formula	symmetry	system	method	remark	E_f [eV]
Fe6Ga2Al	C2/m	neutral Al-on-Ga antisite, 27-atom cell, from the pure elements	HSE06 hybrid DFT	doubtful: it includes the strain energy of another functional's geometry	-0.23